GGA-PBEsol gives Fe2P-type Pd2Ge (+2% (0001) biaxial strain) a theoretical bandgap of 0.00 eV.